Calculated properties

HISS predicts that Sn substituting for Ti (next to 3 C and 3 N) in Ti2Mo2CN3 (P3m1) (1 in 8) (remark: doubtful: the cells may differ in a second way, such as a distortion that only some of them made, so their differences needn't come from the stated change) has a total spin moment per cell of 4.003 Bohr magnetons.
mBJ predicts that Cr substituting for Si in MgCu2SiS4 (Pmn21) (1 in 4) has a total spin moment per cell of 2 Bohr magnetons and a maximum spin magnetic moment on a single atom of 1.727 Bohr magnetons.
r²SCAN+D3(BJ)-ATM predicts that neutral Te on the Sb site in a sheet of SnBiSbTe₄ (cell size N_atoms = 28) (remark: doubtful) has a total spin moment per cell of 1 Bohr magnetons and a maximum spin magnetic moment on a single atom of 0.321 Bohr magnetons.
TPSS predicts that Re substituting for Zn in zinc-blende ZnS (F-43m) (25% Re) (remark: doubtful: the moment doesn't fit the electron count, so bands are partly filled on this k-mesh) has a total spin moment per cell of 0.770 Bohr magnetons and a maximum spin magnetic moment on a single atom of 0.300 Bohr magnetons.
DFT (PBEsol) gives a C dopant on a N site in Li₇AuN₂ (Cmmm) (on 1 of 12 sublattice sites) a total spin moment per cell of 1.074 Bohr magnetons and a maximum spin magnetic moment on a single atom of 0.564 Bohr magnetons.
DFT (r2SCAN) gives a neutral vacant Sb site (site 1 of 3) in ordered In₀.₈₇₅Ga₀.₁₂₅As₀.₆₂₅Sb₀.₃₇₅ (R3m) (cell size N_atoms = 48) (remark: doubtful) a total spin moment per cell of 0.333 Bohr magnetons and a maximum spin magnetic moment on a single atom of 0.042 Bohr magnetons.
hybrid DFT (HSE06) gives an Au dopant on a Cu site in kaliochalcite (KH₃Cu₂S₂O₁₀) (on 1 of 4 sublattice sites) (remark: doubtful: a missing or small moment may come from starting with too little spin, or none) a total spin moment per cell of 2 Bohr magnetons.
DFT (r2SCAN) predicts that neutral Te on the Hg site in ordered HgS₀.₅Te₀.₅ (I4̄2d) (cell size N_atoms = 32) (remark: doubtful: the moment doesn't fit the electron count, so bands are partly filled on this k-mesh) has a total spin moment per cell of 0.667 Bohr magnetons and a maximum spin magnetic moment on a single atom of 0.201 Bohr magnetons.
DFT (r2SCAN) predicts that K substituting for Sr (8-fold site) in Sr2B2S5 (P1) (1 in 8) has a total spin moment per cell of 1 Bohr magnetons and a maximum spin magnetic moment on a single atom of 0.215 Bohr magnetons.
SCAN+rVV10 gives a neutral vacant As site in BaCa₂As₂O₈ (R3̄) (cell size N_atoms = 26) a total spin moment per cell of 1.003 Bohr magnetons.
GAM predicts that a Se dopant on a Cl site (next to 2 Mn) in Fr₂MnCl₄ (I4/mmm) (on 1 of 16 sublattice sites) (remark: doubtful) has a total spin moment per cell of 0.477 Bohr magnetons and a maximum spin magnetic moment on a single atom of 4.503 Bohr magnetons.
DFT (PBEsol) predicts that a Rh dopant on a Ti site in baddeleyite TiO₂ (on 1 of 8 sublattice sites) has a total spin moment per cell of 1 Bohr magnetons and a maximum spin magnetic moment on a single atom of 0.464 Bohr magnetons.
DFT (r2SCAN) gives a Br dopant on an O site (site 2 of 4) in SiO₂ (Cc) (on 1 of 24 sublattice sites) a total spin moment per cell of 1 Bohr magnetons and a maximum spin magnetic moment on a single atom of 0.137 Bohr magnetons.
DFT (r2SCAN) gives a neutral vacant Th site in ThS₂ (Fm3̄m) (cell size N_atoms = 48) a total spin moment per cell of 4 Bohr magnetons and a maximum spin magnetic moment on a single atom of 0.365 Bohr magnetons.
LDA+U gives a Na dopant on a Mg site in murdochite-type Mg₆MnO₈ (16.7% Na doping) a total spin moment per cell of 2 Bohr magnetons and a maximum spin magnetic moment on a single atom of 2.143 Bohr magnetons.
DFT (PBEsol) gives Ni substituting for Ga in CuHg2GaSe4 (I-4) (1 in 5) (remark: doubtful: the moment doesn't fit the electron count, so bands are partly filled on this k-mesh) a total spin moment per cell of 1.956 Bohr magnetons and a maximum spin magnetic moment on a single atom of 0.864 Bohr magnetons.
MS0 gives a neutral vacant Hg site in β-HgB₄O₇ (cell size N_atoms = 48) a total spin moment per cell of 1.999 Bohr magnetons and a maximum spin magnetic moment on a single atom of 0.413 Bohr magnetons.
SCAN+rVV10 gives neutral Ni on the Mn site in double perovskite Sm₂MnNiO₆ (cell size N_atoms = 40) a total spin moment per cell of 57 Bohr magnetons and a maximum spin magnetic moment on a single atom of 4.946 Bohr magnetons.
rMS-RPBEl predicts that a Si dopant on a Pt site in L12 Fe₃Pt (Pm3̄m) (on 1 of 8 sublattice sites) (remark: doubtful) has a total spin moment per cell of 67.29 Bohr magnetons.
hybrid DFT (HSE06) predicts that a Ni dopant on a W site in 2H-WTe₂ (on 1 of 8 sublattice sites) (remark: doubtful) has a total spin moment per cell of 0.500 Bohr magnetons and a maximum spin magnetic moment on a single atom of 0.589 Bohr magnetons.
DFT (r2SCAN) predicts that a neutral vacant Al site (site 1 of 2) in ordered Al₂Ge₀.₅Si₀.₅O₅ (Amm2) (cell size N_atoms = 48) (remark: doubtful) has a total spin moment per cell of 3 Bohr magnetons.
WC gives a Zn dopant on a Ga site (2-fold site) in FeGa₅ (I4/mcm) (on 1 of 20 sublattice sites) (remark: doubtful) a total spin moment per cell of 2.755 Bohr magnetons.
hybrid DFT (HSE06) gives Rb substituting for Sr in tetragonal SrHfO3 (I4/mcm) (1 in 8) (remark: doubtful) a total spin moment per cell of 1 Bohr magnetons.
r²SCAN+D4 predicts that P substituting for S (site 6 of 8) in CdZn7S8 (Pm) (1 in 16) (remark: doubtful) has a total spin moment per cell of 0.333 Bohr magnetons and a maximum spin magnetic moment on a single atom of 0.114 Bohr magnetons.
DFT-LDA predicts that a neutral vacant Sc site in Sc₂Ga₂GeO₈ (C2/m) (cell size N_atoms = 26) (remark: doubtful: the moment doesn't fit the electron count, so bands are partly filled on this k-mesh) has a total spin moment per cell of 1.933 Bohr magnetons and a maximum spin magnetic moment on a single atom of 0.641 Bohr magnetons.
PBEsol+D3(BJ) gives a Pb dopant on a Ge site (site 3 of 3) in K₂Cu₃Ge₅O₁₄ (P1̄) (on 1 of 5 sublattice sites) (remark: doubtful) a total spin moment per cell of 0.000 Bohr magnetons and a maximum spin magnetic moment on a single atom of 0.000 Bohr magnetons.
BEEF-vdW predicts that a neutral vacant O site (site 3 of 3) in Sr₃Mn₂O₇ (I4/mmm) (cell size N_atoms = 48) (remark: not the ground state) has a total spin moment per cell of 26 Bohr magnetons and a maximum spin magnetic moment on a single atom of 3.082 Bohr magnetons.
DFT (PBEsol) predicts that Zr substituting for Hf in Hf2FeIr2CuGa2 (P-4m2) (25% Zr) (remark: doubtful: the cells may differ in a second way, such as a distortion that only some of them made, so their differences needn't come from the stated change) has a total spin moment per cell of 1 Bohr magnetons and a maximum spin magnetic moment on a single atom of 0.671 Bohr magnetons.
r²SCAN+rVV10 gives a Pt dopant on a Pb site in rock-salt PbTe (Fm3̄m) (on 1 of 16 sublattice sites) (remark: doubtful) a total spin moment per cell of 0.500 Bohr magnetons and a maximum spin magnetic moment on a single atom of 0.146 Bohr magnetons.
DFT (PBEsol) gives a neutral vacant O site (1-fold site) in KPuCO₅ (P6₃/mmc) (cell size N_atoms = 48) a total spin moment per cell of 20 Bohr magnetons.
DFT (r2SCAN) gives a neutral vacant O site (site 3 of 8) in Ag₂Te₃Mo₃O₁₆ (C2) (cell size N_atoms = 24) a total spin moment per cell of 2 Bohr magnetons.
MS1 gives a Sr dopant on a K site (next to 3 Bi and 6 K) in RbK₂Bi (P6̄m2) (on 1 of 12 sublattice sites) (remark: doubtful: the moment doesn't fit the electron count, so bands are partly filled on this k-mesh) a total spin moment per cell of 0.750 Bohr magnetons and a maximum spin magnetic moment on a single atom of 0.047 Bohr magnetons.